Computed values

## Ta₂C [P-3m1], Sc diffusion by exchange with a vacancy, substituting for Ta, as a complex with a vacant Ta site
RPBE on r2SCAN geometries results
remark: the same calculation in r2SCAN missed its lab check
activation energy of diffusion at a fixed vacancy concentration: 3.03 eV

## splitting of surface-bound WOF₄ into adsorbed WOF₃ and one fluorine adatom on the silicon-terminated (112) face of tetragonal WSi₂ precovered with 7.2 hydrogen atoms per square nanometer, surface cell area 1.24 nm²
harmonic transition-state theory on r2SCAN+rVV10//rev-vdW-DF2 results
remark: the same calculation in rev-vdW-DF2 missed its lab check on clean surfaces' barriers; the barrier may be too high, as the path starts above the reactants' lowest state; the layer rearranges into a higher form than its reference, and a lower one may exist; any barrier to entering the layer is left out; may be too fast, as any rise to the separated fragments isn't counted
decadic logarithm of the reactive sticking coefficient at 300 °C in the absence of blocking by the layer: -5.8

## F-43m GaP with [Te_P] = 1.5×10²¹ cm⁻³ (6.25% of P sites), periodic dopants in charge state q = 0, undoped lattice parameters from r2SCAN, w/o SOC
LAK on r2SCAN geometries results
remark: not checked against measurements; the sampled k-points may miss some valleys
Fermi level relative to the conduction band minimum: 0.361 eV

## CH2OH adsorbed on Ru(0001) precovered with 1.9 (MeCp) per nm², 1.59 nm² cell
rev-vdW-DF2 results
net atoms-in-molecules (AIM) charge of the adsorbate: -0.30 e
adsorption-induced work function change: -0.08 eV
maximum harmonic vibrational wavenumber of the adsorbate: 3485 cm⁻¹

## clean GaAs(001)-β2(2×4), neutral Sn atom on Ga's site, 2.55 nm² cell
r2SCAN+rVV10 results
remark: the reference has a trapped carrier, so it depends on that one's depth
mean length of the Sn atom's bonds to the host (in the second atomic layer (a fourfold site)): 2.65 Å
mean length of the Sn atom's bonds to the host (in the second atomic layer (a threefold site)): 2.66 Å
average Sn bond length to host neighbours, 4th atomic layer: 2.73 Å
average Sn–host bond length for Sn in the sixth atomic layer: 2.61 Å

## Sn_6 on H-terminated Si(100)-(2×1), one H per dimer atom, unreacted adsorbed state
DFT-PBEsol results
remark: the same calculation in r2SCAN+rVV10 missed its lab check
E(heaped or upright) − E(flat-lying): -1.97 eV

## elementary step N(CH₃)₂* + * → CH₃NCH₂* + H* on Ni₂Al₃(10-11) with Al termination
RPBE//rev-vdW-DF2 results
remark: not checked against measurements
reaction energy at infinite separation of the adsorbed species: -0.09 eV

## GaN, Li–Al complex (Li_Ga–Al_Ga), total magnetic moment 3 μB for q = +1 and 2 μB for q = 0
DD-r2SCAN results
remark: the same atoms are lower as another defect; the spin is unsure; from an extrapolated curve; such values missed their lab check
reorganization energy in charge state +1, from the optimized geometry of charge state 0: 0.61 eV
Huang–Rhys factor in charge state +1, starting from the geometry of charge state 0: 15

## hexagonal La2O3 [P-3m1], Ti on La's site, net spin 0 μB at charge +1 and 1 μB at charge 0
hybrid DFT (HSE06) results
remark: the host also self-traps holes; such barriers missed their lab check, and real ones can be far lower
classical activation energy for hole capture at charge 0, from the CC diagram: 1.37 eV

## monoclinic Ga₂O₃, Zr–Li complex (Zr_Ga–Li_Ga), lowest-energy configuration for each charge state
hybrid DFT (HSE06) results
remark: not checked against measurements
trace of the relaxation volume tensor for q = +1, EF at the VBM: 10.7 Å³
V_rel (q = +1, EF = CBM): 18.1 Å³

## the aqueous oxidation of the Si-H bond of Si(OH)-H on an edge of a ten-atom cage cut from silicon and capped with H, as on a (100) face (a cluster model of silicon) by H2O2 with F⁻, 3 further explicit waters, etchant at 1 mol/L, its parts already together, multistep oxidation
B3LYP-D4/C-PCM results
remark: this method missed its lab check
Gibbs energy change at 25 °C on going from the structure at the foot of the ωB97M-V barrier to the one at its top: 84.9 kJ/mol

## (OH + H)/Si₀.₅Ge₀.₅(100) (Si–OH and Ge–H on each dimer, alternate sides of the row), C atom (in C5H2F6O2; bonded to O and 2 C, and to Ge of the surface) of reacted hexafluoroacetylacetone (enol) (inserted into a surface Ge-Si bond), areal coverage of 0.82 per square nanometer
HSE06 ΔSCF on r2SCAN+rVV10 geometries results
remark: not checked against measurements; one random arrangement of the alloy; other products may be lower
BE(C 1s) minus that of C bonded to O and 2 C in H(hfac) gas with non-H neighbors at 1.23, 1.43 and 1.54 Å: -3.44 eV

## MgO, Sc–Al complex (Sc_Mg–Al_Mg), charge +1, spin 1/2, about C2v symmetry, nucleus: Mg with 6 O at 2.08 to 2.35 Å, 2.99 Å from the atom with the most spin, mean of 2 alike
PBEsol on HSE06 geometries results
remark: the isotropic part lacks core polarization
²⁵Mg isotropic hyperfine coupling constant: -9.70 MHz
b(²⁵Mg) = (A∥ − a)/2: -0.33 MHz

## amorphous GaZnO_x (Ga/Zn = 1/5), Zn atom (bonded to 4 O; 3.84 Å from the defect) at interstitial H (charge -1; as a hydroxyl; nearest metals Zn at 2.4 Å, Zn at 2.5 Å, Zn at 2.5 Å, Zn at 2.8 Å and Zn at 3.1 Å)
DFT (r2SCAN) results
remark: such values missed their lab check; a learned potential made the glass; it may ionize in a larger cell; metals trap two of the electrons, and in HSE06 such forms are almost never as stable as charge +1
C_Q (e²qQ/h) of ⁶⁷Zn: 31.3 MHz
ηQ: 0.20

## gas-phase reaction Ru(acac)2(CO) + cyclo[NHSiH2NHSiH2] → RuH(cyclo[NSiH2NHSiH2])(acac)2(CO), second reactant: a molecular model of a silazane ring of two Si; surface modeled: silicon nitride; acac: acetylacetonate
r2SCAN-D4//ωB97X-D3(BJ) results
remark: not checked against measurements; a structure keeps a stray imaginary mode
enthalpy of activation at 298 K (singlet pathway, from separated reactants): 154.0 kJ/mol

## rock-salt GaN co-doped with 4.17 at.% Zn and 4.17 at.% Ge (cation basis), fully relaxed Ga₄₄Zn₂Ge₂N₄₈ supercell, one special quasi-random structure
HSE06 on r2SCAN+rVV10 geometries results
remark: the same calculation in r2SCAN+rVV10 missed its lab check
energy above the wurtzite phase: 938.1 meV per formula unit

## non-crystalline In–Ga–Zn oxide with [In]:[Ga]:[Zn] = 2:1:3, Zn atom (bonded to 4 O; 2.61 Å from the defect) (the lower in shift of 2 such) at an O vacancy holding two H (charge +2; as one H on metal and a hydroxyl; the missing O was bonded to 3 In and 1 Zn; nearest metals In at 2.0 Å, Zn at 2.3 Å, In at 2.4 Å, In at 2.8 Å and Zn at 2.8 Å)
DFT (r2SCAN) results
remark: not checked against measurements; a learned potential made the glass; without the cell's charged background, about 0.2 eV higher per unit of positive charge; with the core hole its sign may differ
Zn 1s binding energy shift without final-state effects, relative to the Zn average in the defect-free film: -0.01 eV
initial-state zinc 1s core-electron binding energy minus that of the same atom without the defect: -0.20 eV

## wurtzite-structure ZnO with 4.17% cation-site occupancy by cerium and 4.17% charge-compensating metal-site vacancies, unstressed, one Zn₄₄Ce₂O₄₈ SQS, uniform polarity inversion across the flat-layer hexagonal state
HSE06 on r2SCAN+rVV10 geometries results
remark: not checked against measurements; includes an atom's hop to another site
ferroelectric switching energy barrier: 135.6 meV per formula unit

## TiB₂ [P6/mmm], Ir interstitial (Irᵢ)
DFT (r2SCAN) results
remark: not checked against measurements; may not be converged with the cell's size; it pushes an atom of B off its site
E_sol(Ir) vs. bulk Ir: 10.09 eV

## hydroxylated monoclinic HfO2(-111), with 2.3 terminal OH, 2.3 bridging OH and 2.3 H2O per nm², C atom (bonded to 2 H, C and S) of intact adsorbed EtSH, coverage 0.76 per nm²
r2SCAN ΔSCF on r2SCAN+rVV10 geometries results
remark: not checked against measurements
C 1s core-level shift vs. C bonded to 2 H, C and S in gas-phase EtSH: -0.96 eV
initial-state part of the C 1s shift (relative to C bonded to 2 H, C and S in gaseous EtSH): 0.32 eV
final-state (screening) part of the C 1s shift (relative to C bonded to 2 H, C and S in gaseous EtSH): -1.28 eV

## ordered Hf₀.₅Zr₀.₅O₂ [Pc], F–Al complex (F_O–Al_Hf), polar orthorhombic phase, Hf and Zr in alternate (001) planes, charge +1, spin 1/2, on the O site with 2 Hf and 1 Zr at a mean 2.11 Å, about C1 symmetry, nucleus: O with 2 Hf at 2.01 to 2.20 Å and 1 Zr at 2.16 Å, 2.72 Å from the atom with the most spin
hybrid DFT (HSE06) results
remark: a lower, rearranged state exists
smallest-magnitude principal value of the ¹⁷O hyperfine tensor: 0.19 MHz
¹⁷O principal hyperfine coupling constant (middle by magnitude): 0.27 MHz
largest-magnitude principal value of the ¹⁷O hyperfine tensor: -17.0 MHz
core spin-polarisation contribution to A_iso(¹⁷O): 4.62 MHz

## non-crystalline In–Ga–Zn oxide with [In]:[Ga]:[Zn] = 2:1:1, H atom (neighbours Ga at 1.53 Å (which has 3 O); nearest O at 2.14 and 2.80 Å) at an O vacancy with one H 3.1 Å away (charge -1; as H on metal; the missing O was bonded to 1 Ga and 2 Zn; the metals nearest to the vacant site are Zn at 1.6 Å, Ga at 1.6 Å, Zn at 2.2 Å, Zn at 2.6 Å and In at 3.3 Å)
HSE06 on r2SCAN geometries results
remark: such values missed their lab check, which had only other elements; a learned potential made the glass; the structure isn't a minimum in HSE06; it may ionize in a larger cell; metals trap two of the electrons, and in HSE06 such forms are almost never as stable as charge +1
NQCC C_Q for ²H: 0.079 MHz
ηQ: 0.12

## GaAs(110), with one OH on each top Ga and one H on each top As, Zn atom (in C2H5Zn; bonded to C, and to 2 O of the surface) of the adsorbed product of the step O-H* + ZnEt2 → O-ZnEt* + C2H6, coverage 0.74 per nm²
r2SCAN ΔSCF on r2SCAN+rVV10 geometries results
remark: its lab check passed, but had no case like this; the surface is metastable, as it has a lower form; its calibration, in a metal, may not carry over; the product may have lower forms
binding energy Eb of the zinc 2p3/2 level with respect to the vacuum level of the surface without adsorbates (calibrated to one measured line): 1026.14 eV

## reaction Co(cyclo[CCHCHCHCH])(CO)2* → Co(CO)2* + cyclo[CCHCHCHCH]* on Co/Si-terminated CoSi2(110)
r2SCAN+rVV10//rev-vdW-DF2 results
remark: the same calculation in rev-vdW-DF2 missed its lab check
forward activation barrier from the adsorbed reactant: 0.89 eV

## missing nitrogen atom near the interface of Al₀.₅Ga₀.₅N coherently grown on GaN(0001), 1.6 Å into the GaN from interface 1 (Ga-face (0001) GaN against Al₀.₅Ga₀.₅N), site bonded to 4 Ga
HISS results
remark: one site in one model; the same calculation in HSE06 missed its lab check
+3/+1 CTL relative to the GaN VBM: 0.88 eV
+1/0 CTL relative to the GaN VBM: 3.63 eV
0/-1 CTL relative to the GaN VBM: 3.68 eV

## oxygen interstitial close to the amorphous HfO₂/amorphous SiO₂ interface, distance to interface 1 = 6.0 Å, in a-HfO₂, CN(O) = 2 at q = +2, CN(Hf) = 3 at q = -2
hybrid DFT (HSE06) results
remark: one site in one model
net magnetic moment (spin only) in charge state +1: 1 μ_B
shortest bond length of the O atom, to O, charge state +1: 1.304 Å
intrinsic atomic orbital (IAO) partial charge of O in charge state +1: -0.22 e
largest Hirshfeld atomic magnetic moment, on O, in charge state +1: 0.47 μ_B

## SiO₂(101) surface (α-cristobalite) bearing 4.9 OH/nm² as single silanols, reaction O-Cu(dmap)* + H2 → O-CuH* + Hdmap (co-reactant's ligand exchange; following O-H* + Cu(dmap)2 → O-Cu(dmap)* + Hdmap; the grafted Cu is bonded to one O and one OH of the surface; dmap = 1-dimethylamino-2-propoxo), 1.63 nm² surface cell
HSE06-D3(BJ)//r2SCAN+rVV10 results
remark: r2SCAN+rVV10 missed its lab check on barriers; the reference surface relaxed to a lower form
surface reaction barrier from the adsorbed reactant, E_act: 1.17 eV
transition-state energy relative to the separated reactants: 1.10 eV
Eb,rev referenced to the adsorbed products: 0.80 eV
Ea,overall incl. desorption (largest energy increase from any state to a later one): 1.91 eV

## Pd_i in amorphous TaC, relaxed from the largest voids, site-averaged
DFT (r2SCAN) results
remark: not checked against measurements; a learned potential made the glass; the glass settled further at some sites
solution energy with bulk palladium as the reference state: -0.39 eV

## amorphous GaZnO_x (Ga/Zn = 1/2), Zn atom (with a share of the trapped electrons; neighbours O at 1.95, 2.00 and 2.07 Å; nearest metal Ga at 2.41 Å; 4.01 Å from the defect) at interstitial H (charge -1; as a hydroxyl; nearest metals Zn at 2.2 Å, Zn at 2.4 Å, Zn at 2.4 Å, Zn at 2.5 Å and Zn at 2.6 Å)
LAK on r2SCAN geometries results
remark: such values missed their lab check; a learned potential made the glass; metals trap two of the electrons, and in HSE06 such forms are almost never as stable as charge +1; includes a lasting rearrangement of the glass
C_Q (e²qQ/h) of ⁶⁷Zn: -18.6 MHz
ηQ: 0.30

## Ge [Fd-3m], W on Ge's site at the 30° Shockley partial, Burgers vector 1/6⟨112⟩, line along ⟨110⟩, glide plane (111), core structure: glide set, with its core atoms paired along the line, one defect per 16.1 Å of line
dielectric-dependent r2SCAN hybrid on r2SCAN geometries results
remark: the same calculation in r2SCAN missed its lab check in Si; an electronic state is unsure
Eb to the dislocation (q = 0, Eb > 0 attractive): 0.26 eV

## amorphous SiO₂ (OH/Si = 1/6, modeled as Si₃₆O₇₅H₆), reaction Si-O + H2S → Si-SH + H-O of one molecule with one Si-O bond, lowest of all such bonds tested
r2SCAN on r2SCAN+rVV10 geometries results
remark: barely checked against measurements; the glass is a bond-switching model; probably about 0.2 eV too low, to judge by coupled cluster on molecules
TS energy (relative to the isolated molecule and bare glass): 1.26 eV

## amorphous GaZnO_x (Ga/Zn = 1/1), Zn atom (bonded to 5 O at 1.92 to 2.32 Å), undefected host, quenched structure no. 4
r2SCAN with semicore states results
remark: such values missed their lab check; a learned potential made the glass; the sign means little, as η is near 1
C_Q (e²qQ/h) of ⁶⁷Zn: -20.1 MHz